{"compound": "tetragonal LaCoC", "space_group": "P4_2/mmc", "system": "neutral C-on-Co antisite defect, 24-atom host supercell", "method": "r²SCAN+rVV10", "remark": "doubtful", "density of states within about 0.4 eV of the Fermi level [states/eV per atom]": 0.355, "spin polarisation near the Fermi level [%]": -5.38, "net spin moment of the cell [μB]": 1.471, "largest spin moment on one atom [μB]": 1.585}
{"compound": "tetragonal Rh2InSn", "space_group": "I4/mmm", "method": "HSE06", "density of states within about 0.2 eV of the Fermi level [states/eV per atom]": 0.328, "mean Fermi velocity [10⁵ m/s]": 7.488}
{"compound": "RuIr2Co", "space_group": "I-4m2", "method": "OFR2", "remark": "doubtful: it includes the strain energy of another functional's geometry", "formation energy [eV per atom]": 0.0}
{"compound": "rhombohedral Ta3W3Mo", "space_group": "R3m", "system": "Re dopant on a Mo site, 1 of 4 replaced", "method": "r²SCAN", "substitution energy [eV]": -0.5}
{"compound": "tetragonal AgRa2ReS5O", "space_group": "I4mm", "method": "PET-MAD-S 1.6 (machine-learned potential)", "volume [Å³ per atom]": 24}
{"compound": "trigonal BaCa2Br6 (11-20)", "space_group": "P-31m", "system": "thickness t = 14.7 Å", "method": "HSEsol", "ionization potential [eV]": 7.8}
{"compound": "triclinic AlIn2Se3", "space_group": "P1", "method": "vdW-DF-C09", "mean electron effective mass [electron masses]": 0.14}
{"compound": "MgO", "space_group": "Fm-3m", "system": "Ag substituting for Mg, 1 in 16", "method": "B1WC", "calculated widest gap near the Fermi level [eV]": 3.598, "calculated gap between filled and empty levels [eV]": 0.000, "net spin moment of the cell [μB]": 1, "largest spin moment on one atom [μB]": 0.418, "measured": "undoped MgO (rock salt, Fm-3m): band gap 7.7 eV"}
{"compound": "CaCoPdGe2", "space_group": "I-4m2", "system": "neutral Ge vacancy, 25-atom cell", "method": "optPBE-vdW", "density of states within about 0.4 eV of the Fermi level [states/eV per atom]": 0.705, "spin polarisation near the Fermi level [%]": -8.57, "net spin moment of the cell [μB]": 1.073, "largest spin moment on one atom [μB]": 0.758}
{"compound": "Hf5N4", "space_group": "I4/m", "system": "(101) surface, 11.5 Å film", "method": "r²SCAN", "density of states within about 0.2 eV of the Fermi level [states/eV per atom]": 0.437}
{"compound": "ScOI", "system": "S dopant on an O site (site 2 of 2) in a sheet, 1 of 8 replaced", "method": "SCAN+rVV10", "calculated widest gap near the Fermi level [eV]": 2.294, "calculated gap between filled and empty levels [eV]": 2.294}
{"compound": "rhombohedral KLa2TaO6", "space_group": "R3", "system": "Cs dopant on a K site, 1 of 4 replaced", "method": "r²SCAN", "substitution energy [eV]": 0.7}